Simulation summary

formula, case, functional, remark, result
one S atom on free-standing pristine monolayer 1H-WSe2, -, HSE06-D3(BJ) on r²SCAN+rVV10 geometries, "r2SCAN+rVV10 missed the one such barrier measured; bonds of the sheet break open; the guest pulls one of the sheet's atoms from its place; partly strain, at r2SCAN+rVV10's lattice constant", ΔE from the free atom to the saddle point for through-sheet diffusion 2.50 eV
"S-graphene system (single atom, defect-free sheet, no substrate)", -, RPBE-D3(0) on r²SCAN+rVV10 geometries, "r2SCAN+rVV10 missed the one such barrier measured; bonds of the sheet break open; partly strain, at r2SCAN+rVV10's lattice constant", ΔE from the free atom to the saddle point for through-sheet diffusion 8.29 eV
single Hf atom on freestanding monolayer 1H-WSe2 with one W and its six coordinating Se atoms removed, -, rev-vdW-DF2 on r²SCAN+rVV10 geometries, the same calculation in r2SCAN+rVV10 missed its lab check; may not be converged; includes a lasting relaxation of the sheet; the empty opening is metastable, "energy at the top of the pass-through barrier, relative to the atom far from the sheet -8.67 eV; ΔE_TS for passing through the sheet (ref. adatom on pristine sheet) -7.03 eV"
single N atom on free-standing 1L h-BN with a 21.8° 5–7 tilt grain boundary and B–B bonds, "relaxed defect asymmetric between its two sides, one designated the upper", rev-vdW-DF2 on r²SCAN+rVV10 geometries, "r2SCAN+rVV10 missed the one such barrier measured; bonds of the sheet break open; changing places with one of the sheet's atoms may be far easier; partly strain, at r2SCAN+rVV10's lattice constant", "ΔE from the free atom to the saddle point for through-sheet diffusion -1.83 eV; energy at the through-sheet transition state with respect to half a N2 molecule 3.28 eV; saddle-point energy for passage through the sheet, relative to the pristine-sheet adatom -1.32 eV"
one Se atom on free-standing graphene with a single C vacancy whose 3 rim atoms are replaced by N, -, HSE06-D3(BJ) on r²SCAN+rVV10 geometries, "r2SCAN+rVV10 missed the one such barrier measured; bonds of the sheet break open; partly strain, at r2SCAN+rVV10's lattice constant", ΔE from the free atom to the saddle point for through-sheet diffusion 2.15 eV
"one Sc atom on suspended single-layer 1T-HfS2 with a closest-spaced pair of V_S, one per face", -, RPBE on r²SCAN+rVV10 geometries, the same calculation in r2SCAN+rVV10 missed its lab check, "energy at the top of the pass-through barrier, relative to the atom far from the sheet -2.28 eV; ΔE_TS for passing through the sheet (ref. adatom on pristine sheet) 1.53 eV"
one Ga atom on free-standing monolayer InSe with one Se vacancy in the upper face, -, RPBE on r²SCAN+rVV10 geometries, the same calculation in r2SCAN+rVV10 missed its lab check, "energy at the top of the pass-through barrier, relative to the atom far from the sheet 0.19 eV; ΔE_TS for passing through the sheet (ref. adatom on pristine sheet) 0.97 eV"
one N atom on free-standing graphene with a Stone-Wales defect, -, rev-vdW-DF2 on r²SCAN+rVV10 geometries, "r2SCAN+rVV10 missed the one such barrier measured; bonds of the sheet break open; partly strain, at r2SCAN+rVV10's lattice constant", "ΔE from the free atom to the saddle point for through-sheet diffusion -1.68 eV; energy at the through-sheet transition state with respect to half a N2 molecule 3.43 eV; saddle-point energy for passage through the sheet, relative to the pristine-sheet adatom -0.90 eV"
single H atom on suspended graphene containing a 21.8° pentagon-heptagon tilt grain boundary, -, rev-vdW-DF2 on r²SCAN+rVV10 geometries, "r2SCAN+rVV10 missed the one such barrier measured; bonds of the sheet break open; partly strain, at r2SCAN+rVV10's lattice constant", "ΔE from the free atom to the saddle point for through-sheet diffusion 1.24 eV; energy at the through-sheet transition state with respect to half a H2 molecule 3.66 eV; saddle-point energy for passage through the sheet, relative to the pristine-sheet adatom 2.19 eV"
one F atom on free-standing graphene with a trivacancy, -, HSE06-D3(BJ) on r²SCAN+rVV10 geometries, "r2SCAN+rVV10 missed the one such barrier measured; partly strain, at r2SCAN+rVV10's lattice constant", "ΔE from the free atom to the saddle point for through-sheet diffusion -4.79 eV; energy at the through-sheet transition state with respect to half a F2 molecule -4.04 eV; saddle-point energy for passage through the sheet, relative to the pristine-sheet adatom -3.55 eV"
one Ir atom on free-standing graphene with a six-atom hole (one ring) whose 6 rim atoms are replaced by O, -, rev-vdW-DF2 on r²SCAN+rVV10 geometries, the same calculation in r2SCAN+rVV10 missed its lab check, "energy at the top of the pass-through barrier, relative to the atom far from the sheet -0.58 eV; ΔE_TS for passing through the sheet (ref. adatom on pristine sheet) 0.93 eV"
one lead atom on free-standing graphene with a double vacancy whose 4 edge atoms are replaced by oxygen, -, r²SCAN+rVV10, "this method missed its lab check; the highest hop lies on one face, not in the crossing", "energy at the top of the pass-through barrier, relative to the atom far from the sheet 1.11 eV; energy at the through-sheet saddle point with respect to bulk lead 4.21 eV; ΔE_TS for passing through the sheet (ref. adatom on pristine sheet) 1.58 eV"
one Fe atom on free-standing graphene with a four-atom hole (one C and its three neighbours) whose 6 rim atoms each carry one H, -, HSE06+rVV10 on r²SCAN+rVV10 geometries, the same calculation in r2SCAN+rVV10 missed its lab check, "energy at the top of the pass-through barrier, relative to the atom far from the sheet -0.49 eV; ΔE_TS for passing through the sheet (ref. adatom on pristine sheet) -0.36 eV"